Computed values

Ga₆ScZn in Cmmm / r2SCAN / reflectance (450 nm) 74 % / reflectance (550 nm) 77 % / reflectance (633 nm) 78 % / reflectance (650 nm) 78 %
Fe3Ir in P2/m / r2SCAN / interband ε2 (0.5 eV) 68 / interband ε2 (0.75 eV) 60 / interband ε2 (1 eV) 42 / interband ε2 (1.25 eV) 32 / interband ε2 (1.5 eV) 30 / interband ε2 (2 eV) 21
SbSnTi in Fddd / r2SCAN / absorption of a small sphere in water (400 to 700 nm) 10 μm²/μm³ / absorption of a small sphere in water (700 to 1350 nm) 4.4 μm²/μm³
CeIn₃Te₆Y₂ in C2/m / r²SCAN+rVV10 / electron density of states mass 7.4 m_e / effective density of conduction states at 300 K 5e+20 per cm³ / distance to the next conduction band of its spin 0.00 eV / distance to the conduction bottom of the other spin 0.09 eV / hole mass 0.19 m_e / hole density of states mass 0.12 m_e
K2CaYbP2 in P-4m2 / HSE06 / calculated band gap 1.57 eV
Ge₂Te₂TiZr in P4mm / HSE06 / calculated band gap with spin-orbit coupling 0.00 eV
SrAu4Ge2 in C2/m / r2SCAN / electrons per atom (filled shells, Au 5d) 9.7 / band centre from the Fermi level (filled shells, Au 5d) -4.58 eV / electrons per atom (filled shells, Ge 4s) 1.6 / band centre from the Fermi level (filled shells, Ge 4s) -8.98 eV / electrons per atom (filled shells, Ge 4p) 3.2 / band centre from the Fermi level (filled shells, Ge 4p) -3.53 eV
Cr₃Ga in Pm3̄n / r2SCAN / colour CIELAB (L*) 75 / colour CIELAB (a*) -2 / colour CIELAB (b*) -1 / colour CIELAB (C*) 2
AuCuNiO₄ in Imma / r²SCAN+U (remark: metallic, and in good metals electrons carry most of the heat) / bulk over shear modulus 3.58 / longitudinal sound speed 5.23 km/s / transverse sound speed 2.36 km/s / mean sound speed 2.66 km/s / Debye temperature 355 K / minimum lattice thermal conductivity 1.1 W/(m K)
Ba₃O₉SrU₂ in C2 / r²SCAN+U / largest spin moment within a sphere 0.88 μB / mean spin splitting in the top 1 eV of filled states 0.002 eV / mean spin splitting in the bottom 1 eV of empty states 0.011 eV / best other order less best altermagnet 0.0 meV per magnetic atom
Ag2GaSnSe4 in I-4 / r²SCAN+rVV10 / site moments (Sn) 0.06 μB / site moments (Se) 0.05 μB
Y3NiGa5 in P-62m / r2SCAN / reflectance (450 nm) 54 % / reflectance (550 nm) 50 % / reflectance (633 nm) 57 % / reflectance (650 nm) 56 %